First-principles data

With OFR2, we obtain for CuIr2Ag (P4/mmm, no. 123) a formation energy of 0.41 eV per atom.

With TPSS, we obtain for Mn2La2O3Te2 (I4/mmm, no. 139) a net magnetic moment of 0.00 μB per atom.

With HSE06, we obtain for Ca4N2ClI (P-6m2, no. 187) (under 4 GPa) a change in volume of -5.904 %.

Calculations on Pt5Zn (Cmmm) with LDA yield a density of states within about 0.2 eV of the Fermi level of 0.855 states/eV per atom.

Calculations on Pb4S3Se (I4/mmm, no. 139) with LDA (remark: doubtful: it includes the strain energy of another functional's geometry) yield a formation energy of -0.59 eV per atom.

With mBJ, we obtain for AuBa2P (Fm-3m, no. 225) a hole mass (harmonic mean over directions) of 0.361 m_e.

Calculations on Cu3Ir4 (R3, no. 146) (under 10 GPa) with PBEsol yield a lowest optical phonon at the zone centre (negative if imaginary) of 108.4 cm⁻¹.

Calculations on GaPt4Ba (F-43m, no. 216) with SCAN+rVV10 yield a density of states within about 0.2 eV of the Fermi level of 0.263 states/eV per atom.